Q: What does DFT (r2SCAN) give for a neutral oxygen monovacancy in InMnO3 [#194]?
A: The change of the net moment by a vacancy is 0.00 μB.

Task: estimate the r2SCAN+rVV10 result for CdHgMg2Se4 [#82].
Answer: bulk modulus 52 GPa

Task: estimate the r2SCAN, harmonic result for YTa3N6 [P21/m].
Answer: lowest optical phonon at Γ (negative if imaginary) by r2SCAN 2 cm⁻¹, highest phonon at Γ without the LO shift by r2SCAN 808 cm⁻¹, lowest phonon among the waves that double the cell (negative if imaginary) by r2SCAN -17 cm⁻¹, most imaginary phonon (negative, or 0 if there is none) by r2SCAN -17 cm⁻¹ and top of the phonon spectrum by r2SCAN 809 cm⁻¹

Q: What does DFT (r2SCAN) give for the L10 NiFe (101) surface?
A: The adsorption energy of whole H2 in r2SCAN is -0.15 eV.

Q: What does r2SCAN+rVV10 give for Sb3Se4 [#166]?
A: The density is 5.97 g/cm³, the energy above competing phases is 103 meV/atom, the cohesive energy is 2.91 eV/atom and the states at Fermi level is 0.42 per eV per atom.

Q: What does hybrid DFT (HSE06) give for Sn2O3 [#14]?
A: The volume is 15 Å³ per atom.

Task: estimate the the study of doping limits (r2SCAN, against HSE06's band edges) result for AgMg2InS4 [Cm].
Answer: n-type doping limit below the conduction-band bottom 0.24 eV, p-type doping limit above the valence-band top 0.44 eV and higher doping limit 0.44 eV

Task: estimate the DFT (r2SCAN) result for the Pt2Ni3 (01-1) surface [#2] (remark: on (01−1), C next to Ni, H to Ni and Pt).
Answer: barrier to splitting adsorbed CH4 in r2SCAN 0.90 eV, barrier to splitting gaseous CH4 in r2SCAN 0.818 eV, energy of CH4's fragments side by side in r2SCAN 0.09 eV and transition-state energy for splitting CH4 in r2SCAN 0.82 eV

Task: estimate the r2SCAN, without spin-orbit coupling, over all directions result for Mg4Bi2O9 [#165].
Answer: electron effective mass 0.35 electron masses

Task: estimate the DFT (r2SCAN) result for PrNiRh [Imma] (remark: 4f moments left out).
Answer: magnetic moment 0.0 μB per atom

Q: What does r2SCAN+rVV10 give for ZnS [#180]?
A: The computed least direct gap is 2.40 eV.
As measured, ZnS (zincblende, F-43m) has a band gap of 3.68 eV (300 K).

Task: estimate the DFT (r2SCAN) result for Y2Ge3O9 [P63/m].
Answer: volume 14 Å³ per atom